Calculated properties

EuBiSb in Cmcm was studied in r2SCAN+rVV10, where its occupied Bi 6p band center relative to the Fermi level equals -2.46 eV, its antimony 5s occupation number per atom equals 1.6, its occupied Sb 5s band center relative to the Fermi level equals -9.48 eV, its antimony 5p occupation number per atom equals 3.3 and its occupied Sb 5p band center relative to the Fermi level equals -2.94 eV. Pd5Sb2Te2 in C2/m was studied in r²SCAN, where its formation energy from the elements equals -0.32 eV atom⁻¹. Within r²SCAN, Mg2Mn3VS8 in C2/m is found to have a cell volume per atom of 19.4 Å3/atom. Within r2SCAN shifted to the HSE06 gap, ScOsH5 in Cmcm is found to have a static refractive index n(0) of 3.00, an electronic dielectric constant of 9.02, a 589 nm refractive index of 3.48, a birefringence in the long-wavelength limit of 0.257, a double refraction for 589 nm light of 0.742 and a direct absorption edge (α = 1 μm⁻¹) of 2.31 eV. Within r²SCAN, Sr3RhTi2O9 in P-3m1 is found to have a C11 of 329 GPa, a C12 of 117 GPa, a C13 of 121 GPa, a C33 of 326 GPa, a C44 of 106 GPa and a C14 of -2.6 GPa. YCoFeO5 in P21/c was studied in r2SCAN+U, where its modulus of elasticity in shear equals 85.1 GPa, its Young's modulus equals 221 GPa, its Poisson's ratio equals 0.30, its mass density equals 5.41 g/cm^3, its hydrostatic bulk modulus equals 181 GPa and its universal elastic anisotropy (A_U) equals 0.27. Zn2TaMoO6 in P2_1/m was studied in r2SCAN+U, where its closest Ta–O contact distance equals 1.95 Å, its closest Zn–O contact distance equals 1.99 Å and its closest Mo–O contact distance equals 2.12 Å. CrSnSbO6 in P-31c was studied in HSE06, where its theoretical VBM–CBM gap equals 2.87 eV.